{"formula": "MgFe48Sn15", "sg": "Fmm2, No. 42", "xc": "r²SCAN", "shear modulus of elasticity [GPa]": 51, "Young's modulus [GPa]": 135}
{"formula": "PdGe64", "sg": "R-3m", "xc": "r²SCAN", "shear modulus of elasticity [GPa]": 53, "Young's modulus [GPa]": 127}
{"formula": "Cs3Ag2F6", "sg": "C2/c, No. 15", "xc": "r2SCAN+rVV10", "shear modulus of elasticity [GPa]": 13, "Young's modulus [GPa]": 36}
{"formula": "TiW3", "sg": "Immm, No. 71", "xc": "r²SCAN", "shear modulus of elasticity [GPa]": 94, "Young's modulus [GPa]": 252}
{"formula": "Ba4SrZr5O15", "sg": "R-3m", "xc": "r²SCAN", "shear modulus of elasticity [GPa]": 99, "Young's modulus [GPa]": 246}
{"formula": "Nb2InB", "sg": "P63/mmc, No. 194", "xc": "r²SCAN", "shear modulus of elasticity [GPa]": 92, "Young's modulus [GPa]": 231}
{"formula": "Sr2PdGa", "sg": "Amm2, No. 38", "xc": "r2SCAN+rVV10", "shear modulus of elasticity [GPa]": 15, "Young's modulus [GPa]": 41}
{"formula": "Ag3AuIn", "sg": "Pnma", "xc": "r²SCAN", "shear modulus of elasticity [GPa]": 21, "Young's modulus [GPa]": 59}
{"formula": "high-pressure clinoenstatite (MgSiO3)", "sg": "C2/c", "xc": "r2SCAN+U", "shear modulus of elasticity [GPa]": 84, "Young's modulus [GPa]": 205, "observed": "MgSiO3 (orthorhombic perovskite, Pnma): shear modulus = 184 GPa; MgSiO3 (phase not stated): Young's modulus = 90 GPa (ceramic)"}
{"formula": "Cu2ZrTe3", "sg": "C2/m, No. 12", "xc": "r2SCAN+rVV10", "shear modulus of elasticity [GPa]": 26, "Young's modulus [GPa]": 65}
{"formula": "Sc2OsPt", "sg": "Fm-3m", "xc": "r²SCAN", "shear modulus of elasticity [GPa]": 73, "Young's modulus [GPa]": 191}
{"formula": "BaCd2O3", "sg": "Pmmn", "xc": "r²SCAN", "shear modulus of elasticity [GPa]": 35, "Young's modulus [GPa]": 94}
{"formula": "Ba3Ta4O12F2", "sg": "R-3m, No. 166", "xc": "r²SCAN", "shear modulus of elasticity [GPa]": 96, "Young's modulus [GPa]": 237}
{"formula": "In2SnTe", "sg": "I-42d, No. 122", "xc": "r2SCAN+rVV10", "shear modulus of elasticity [GPa]": 17, "Young's modulus [GPa]": 44}
{"formula": "Zr4Ni2N", "sg": "Fd-3m, No. 227", "xc": "r²SCAN", "shear modulus of elasticity [GPa]": 75, "Young's modulus [GPa]": 193}
{"formula": "orthopyroxene magnesium metagermanate", "xc": "r²SCAN", "shear modulus of elasticity [GPa]": 66, "Young's modulus [GPa]": 166}
{"formula": "GaSb2Te", "sg": "P4/mmm, No. 123", "xc": "r2SCAN+rVV10", "shear modulus of elasticity [GPa]": 27, "Young's modulus [GPa]": 69}
{"formula": "Zr4Ga3C6", "sg": "P63/mmc", "xc": "r²SCAN", "shear modulus of elasticity [GPa]": 152, "Young's modulus [GPa]": 363}
{"formula": "ZrTi5N4", "sg": "C2/m, No. 12", "xc": "r²SCAN", "shear modulus of elasticity [GPa]": 120, "Young's modulus [GPa]": 303}
{"formula": "LaNiGa", "sg": "P21/c, No. 14", "xc": "r²SCAN", "shear modulus of elasticity [GPa]": 25, "Young's modulus [GPa]": 66}
{"formula": "NaTl3S2", "sg": "Pmc21", "xc": "r2SCAN+rVV10", "shear modulus of elasticity [GPa]": 7, "Young's modulus [GPa]": 20}
{"formula": "Fe31Cu", "sg": "Fm-3m", "xc": "r²SCAN", "shear modulus of elasticity [GPa]": 59, "Young's modulus [GPa]": 159}
{"formula": "HgTi3N2", "sg": "P63/mmc", "xc": "GGA-PBEsol", "shear modulus of elasticity [GPa]": 111, "Young's modulus [GPa]": 278}
{"formula": "Sc3Hf2Sb3", "sg": "P63/mcm", "xc": "r²SCAN", "shear modulus of elasticity [GPa]": 51, "Young's modulus [GPa]": 129}